InGa5N5Sb in P3m1, No. 156, neutral N-site vacancy (VN) (site 1 of 5), 36 atoms per supercell, pure elements as reference
functional: DFT-PBEsol
defect formation energy: 2.35 eV

RuPt14Pd in P4/mmm, neutral Pt vacancy (site 1 of 5), 32-atom cell, from the pure elements
functional: PET-OMat-S (machine-learned potential)
defect formation energy: 0.52 eV

Sc6Ru5Ge in Immm, No. 71, neutral Sc-site vacancy (VSc) (next to 2 Ge, 6 Ru and 6 Sc), 24 atoms per supercell, pure elements as reference
functional: DFT-HSE06
remark: doubtful: it includes the strain energy of another functional's geometry
defect formation energy: 3.02 eV

ordered Zr0.5Ti0.5I2, neutral I-site vacancy (VI) (site 2 of 4) in a sheet, 36 atoms per supercell, pure elements as reference
functional: PET-OMat-S+D3(BJ) (machine-learned potential)
defect formation energy: 3.40 eV

BaPd4SnP2 in P4/mmm, No. 123, neutral Ba-site vacancy (VBa), 32 atoms per supercell, pure elements as reference
functional: optB88-vdW
remark: doubtful: it includes the strain energy of another functional's geometry
defect formation energy: 3.36 eV

MgScAu2 in P6_3/mmc, No. 194, neutral Mg-on-Sc antisite (MgSc), 32 atoms per supercell, pure elements as reference
functional: PET-OMAD-S (machine-learned potential)
defect formation energy: 0.88 eV

V2Fe3Ge in P6_3/mmc, No. 194, neutral Fe-site vacancy (v_{Fe}), 36 atoms per supercell, pure elements as reference
functional: PET-OMat-S (machine-learned potential)
defect formation energy: 1.33 eV

HfV2WO10 in P4, No. 75, neutral O-site vacancy (v_{O}) (next to 1 V), 28 atoms per supercell, pure elements as reference
functional: DFT-HSE06
remark: doubtful: it includes the strain energy of another functional's geometry
defect formation energy: 2.77 eV

HfZr2CrN4 in I-4m2, No. 119, neutral Zr-on-Hf antisite (ZrHf), 32 atoms per supercell, pure elements as reference
functional: DFT-r2SCAN
defect formation energy: -0.01 eV

Ge5Si7 in Pm, No. 6, neutral Ge-site vacancy (VGe) (site 2 of 5), 24-atom supercell, Si-rich conditions
functional: DFT-r2SCAN
defect formation energy: 3.08 eV

In6GaTe4Se3 in Cm, No. 8, neutral In-site vacancy (VIn) (site 5 of 6), 42 atoms per supercell, pure elements as reference
functional: MS-PBEl
remark: doubtful: it includes the strain energy of another functional's geometry
defect formation energy: 0.13 eV

HfAuAl in P31m, No. 157, neutral Al-on-Hf antisite (AlHf), 27 atoms per supercell, pure elements as reference
functional: DFT-r2SCAN
defect formation energy: 0.99 eV

In5AlP5Sb in P3m1, No. 156, neutral Al-site vacancy (VAl), 48 atoms per supercell, pure elements as reference
functional: DFT-r2SCAN
defect formation energy: 4.05 eV

ScHfZr6 in P-6m2, neutral Zr interstitial, 24-atom cell, from the pure elements
functional: OFR2
remark: doubtful: it includes the strain energy of another functional's geometry
defect formation energy: 2.73 eV

ordered Si0.5Ge0.5 in Pmm2, No. 25, neutral Si-site vacancy (VSi) (site 1 of 5), 64-atom supercell, Ge-rich conditions
functional: DFT-PBEsol
remark: doubtful: a label or description may not fit the structure that was computed
defect formation energy: 2.75 eV

Pt3Au in Pmmm, No. 47, neutral Pt-site vacancy (VPt) (next to 4 Au and 8 Pt), 32-atom supercell, Pt-rich conditions
functional: DFT-HSE06
remark: doubtful: it includes the strain energy of another functional's geometry
defect formation energy: 0.91 eV

Si7C3Ge4 in Cm, No. 8, neutral Ge-on-Si antisite (GeSi) (site 3 of 7), 42 atoms per supercell, pure elements as reference
functional: DFT-r2SCAN
defect formation energy: 0.36 eV

ordered Hf0.5Zr0.5Pd2In in P-6m2, No. 187, neutral Pd-site vacancy (VPd) (next to 3 Hf, 3 In, 4 Pd and 1 Zr), 32 atoms per supercell, pure elements as reference
functional: DFT-r2SCAN
defect formation energy: 1.19 eV

HfFe4Al in F-43m, No. 216, neutral Hf-site vacancy (VHf), 24 atoms per supercell, pure elements as reference
functional: DFT-r2SCAN
remark: doubtful
defect formation energy: 3.97 eV

Sr2FeAs2O6 in C2/m, No. 12, neutral native O interstitial (O_{i}), 33 atoms per supercell, pure elements as reference
functional: DFT-r2SCAN
defect formation energy: -2.00 eV

YTiGe in I4/mmm, neutral Ti-on-Y antisite, 30-atom cell, from the pure elements
functional: r2SCAN+D3(BJ)-ATM
remark: doubtful: it includes the strain energy of another functional's geometry
defect formation energy: 1.23 eV

Ga7AlP8 in R3m, neutral P vacancy (site 1 of 8), 48-atom cell, from the pure elements
functional: PET-OMat-S (machine-learned potential)
defect formation energy: 3.12 eV

RuIr5 in Cmmm, neutral Ir vacancy (site 1 of 3), 36-atom cell, Ru-rich
functional: MS-PBEl
remark: doubtful: it includes the strain energy of another functional's geometry
defect formation energy: 2.95 eV

ZrPdIn5 in P4/mmm, No. 123, neutral native In interstitial (In_{i}), 28 atoms per supercell, pure elements as reference
functional: DFT-HSE06
remark: doubtful: it includes the strain energy of another functional's geometry
defect formation energy: 2.18 eV